{"formula": "hydroxylated monoclinic ZrO2(-111), with 4.5 bridging OH per nm²", "case": "HfCl4 adsorbed on a full inhibitor layer of butanal (bound by butanal + H* → C4H9O*; 3.0 per nm²), 1.33 nm² cell", "xc": "rev-vdW-DF2//r2SCAN+rVV10", "remark": "not checked against measurements", "molecular E_ads, negative for exothermic adsorption [eV]": -1.15}
{"formula": "amorphous Si3N4 with 4.3 NH2 and 4.3 NH per nm²", "case": "tetrakis(dimethylamido)hafnium adsorbed on a full inhibitor layer of benzotriazole (bound by benzotriazole + NH2* → C6H4N3* + NH3; 3.4 per nm²), 1.16 nm² cell", "xc": "rev-vdW-DF2//r2SCAN+rVV10", "remark": "not checked against measurements; one patch of a glass that a learned potential made; the slab has a lower form", "molecular E_ads, negative for exothermic adsorption [eV]": -0.61}
{"formula": "pristine Cu(111)", "case": "tetrakis(dimethylamido)hafnium adsorbed on a full inhibitor layer of 3-hexyne (bound by hexyne → C6H9* + ½ H2; 2.7 per nm²), 1.48 nm² of surface per supercell", "xc": "optB88-vdW//r2SCAN+rVV10", "remark": "not checked against measurements", "molecular E_ads, negative for exothermic adsorption [eV]": -0.84}
{"formula": "OH-terminated amorphous SiO2 (4.1 OH nm⁻²)", "case": "bis(ethylcyclopentadienyl)ruthenium adsorbed on a full inhibitor layer of pivalic acid (bound by tBuCOOH + OH* → C5H9O2* + H2O; 2.8 per nm²), 1.45 nm² of surface per supercell", "xc": "HSE06-D3(BJ)//r2SCAN+rVV10", "remark": "not checked against measurements; one patch of a glass that a learned potential made; the slab has a lower form", "molecular E_ads, negative for exothermic adsorption [eV]": -0.65}
{"formula": "Si(100)-(2×1), with one H on each dimer atom", "case": "butylphosphonic acid adsorbed, 1.18 nm² cell", "xc": "optB88-vdW//r2SCAN+rVV10", "remark": "not checked against measurements", "molecular E_ads, negative for exothermic adsorption [eV]": -0.83}
{"formula": "bare TiN(100) surface", "case": "MoCl5 adsorbed on a full inhibitor layer of ethanol (bound by EtOH → C2H5O* + ½ H2; 6.7 per nm²), 1.78 nm² of surface per supercell", "xc": "r2SCAN+rVV10", "remark": "not checked against measurements; the adsorbed precursor is ionized, so this holds only at about one per cell", "molecular E_ads, negative for exothermic adsorption [eV]": -1.58}
{"formula": "pristine Mo(110)", "case": "(cyclopentadienyl)tris(dimethylamido)hafnium adsorbed, 1.12 nm² of surface per supercell", "xc": "optB88-vdW//r2SCAN+rVV10", "remark": "not checked against measurements", "molecular E_ads, negative for exothermic adsorption [eV]": -2.88}
{"formula": "pristine W(110)", "case": "MoCl5 adsorbed on a full inhibitor layer of trichloro(propyl)silane (bound by Si(nPr)Cl3 → SiC3H7* + 3 Cl*; 1.3 per nm²), 1.48 nm² of surface per supercell", "xc": "optB88-vdW//r2SCAN+rVV10", "remark": "not checked against measurements; the inhibitors move aside, over an unknown barrier", "molecular E_ads, negative for exothermic adsorption [eV]": -3.01}
{"formula": "native oxide of molybdenum, modeled as amorphous MoO3 with 4.1 OH per nm²", "case": "HfCl4 adsorbed on a full inhibitor layer of acetic acid (bound by AcOH + OH* → C2H3O2* + H2O; 4.1 per nm²), 1.46 nm² of surface per supercell", "xc": "r2SCAN+rVV10", "remark": "not checked against measurements; a structure isn't fully relaxed; includes a rearrangement of the surface; one patch of a glass that a learned potential made; the reference layer relaxed to a lower form", "molecular E_ads, negative for exothermic adsorption [eV]": -1.41}
{"formula": "OH-terminated amorphous HfO2 (6.7 OH nm⁻²)", "case": "dimethylbis(methylcyclopentadienyl)hafnium adsorbed on a full inhibitor layer of bis(dimethylamino)dimethylsilane (bound by SiMe2(NMe2)2 + H* → SiC4H12N* + C2H7N; 1.7 per nm²), less one molecule per cell,, 1.19 nm² of surface per supercell", "xc": "optB88-vdW//r2SCAN+rVV10", "remark": "not checked against measurements; one patch of a glass that a learned potential made", "molecular E_ads, negative for exothermic adsorption [eV]": -1.56}
{"formula": "bare (001) face of TiSi2 in the C54 structure (Strukturbericht notation)", "case": "tetrakis(dimethylamido)hafnium adsorbed on a full inhibitor layer of pyridine (bound by pyridine → C5H4N* + H*; 3.8 per nm²), less one molecule per cell,, 1.57 nm² of surface per supercell", "xc": "rev-vdW-DF2//r2SCAN+rVV10", "remark": "not checked against measurements; the slab has a lower form", "molecular E_ads, negative for exothermic adsorption [eV]": -0.83}
{"formula": "pristine Ru(0001)", "case": "(1-ethyl-1,4-cyclohexadiene)(ethylbenzene)ruthenium adsorbed on a full inhibitor layer of butanal (bound by butanal → C4H7O* + ½ H2; 3.8 per nm²), 1.57 nm² of surface per supercell", "xc": "r2SCAN+rVV10", "remark": "not checked against measurements", "molecular E_ads, negative for exothermic adsorption [eV]": -0.91}
{"formula": "amorphous Ta2O5 with 4.7 OH per nm²", "case": "MoCl5 adsorbed on a full inhibitor layer of butylphosphonic acid (bound by BuPO3H2 + OH* → PC4H10O3* + H2O; 4.7 per nm²), less one molecule per cell,, 1.27 nm² cell", "xc": "r2SCAN+rVV10", "remark": "not checked against measurements; includes a rearrangement of the surface; one patch of a glass that a learned potential made; the reference layer relaxed to a lower form; the slab has a lower form", "molecular E_ads, negative for exothermic adsorption [eV]": -1.28}
{"formula": "OH-terminated amorphous Al2O3 (7.2 OH nm⁻²)", "case": "MoF6 adsorbed on a full inhibitor layer of butylphosphonic acid (bound by BuPO3H2 + OH* → PC4H10O3* + H2O; 5.4 per nm²), 1.11 nm² of surface per supercell", "xc": "HSE06-D3(BJ)//r2SCAN+rVV10", "remark": "not checked against measurements; one patch of a glass that a learned potential made; the reference layer relaxed to a lower form; the slab has a lower form", "molecular E_ads, negative for exothermic adsorption [eV]": -0.37}
{"formula": "(3 NH2 + 1 NH3) per 4 top Al atoms on AlN(0001)", "case": "RuO4 adsorbed, 1.00 nm² of surface per supercell", "xc": "r2SCAN+rVV10", "remark": "not checked against measurements; the polar slab has an unscreened field", "molecular E_ads, negative for exothermic adsorption [eV]": -0.50}
{"formula": "amorphous RuO2 film on Ru(0001) bearing 3.8 OH/nm² (model of the native oxide on Ru)", "case": "tricarbonyl(trimethylenemethane)ruthenium adsorbed on a full inhibitor layer of butanethiol (bound by BuSH + OH* → C4H9S* + H2O; 3.8 per nm²), less one molecule per cell,, 1.57 nm² of surface per supercell", "xc": "optB88-vdW//r2SCAN+rVV10", "remark": "not checked against measurements; its electronic state is in doubt; one patch of a glass that a learned potential made; the reference layer relaxed to a lower form", "molecular E_ads, negative for exothermic adsorption [eV]": -0.73}